Simulation summary

The Mg-H pair (Mg_Sc–H_i) in bixbyite Sc2O3 (lowest-energy structure taken separately for each charge) was studied in HSE06 hybrid DFT (remark: the pair may not be bound; not checked against measurements), where its shift of the defect formation energy on -1.5% hydrostatic volume change, q = -2, Fermi level pinned at the valence band maximum equals 56 meV, its shift of the defect formation energy on +1.5% hydrostatic volume change, q = -2, Fermi level pinned at the valence band maximum equals -61 meV, its formation energy shift for q = -2 at EF = EV under -2% in-plane biaxial strain on (001), energetically preferred orientation equals -53 meV, its formation energy shift for q = -2 at EF = EV under +2% in-plane biaxial strain on (001), energetically preferred orientation equals -282 meV, its E_form(ε = -1%) − E_form(ε = 0), uniaxial σ ∥ [110], q = -2, EF = EV, lowest-energy orientation equals -34 meV and its E_form(ε = +1%) − E_form(ε = 0), uniaxial σ ∥ [110], q = -2, EF = EV, lowest-energy orientation equals -67 meV.